When a two-dimensional structure of MgGeTi2O6 is calculated with GGA-PBEsol (remark: doubtful), the VBM depth below vacuum is 6.69 eV.

We ran DFT-LDA on a two-dimensional structure of α-tin monosulfide (5 layers) and found that its EA is 3.86 eV. Measurements on SnS (Pnma) find an electron affinity of 3.65 eV (single crystal, 300 K, XPS and IPES).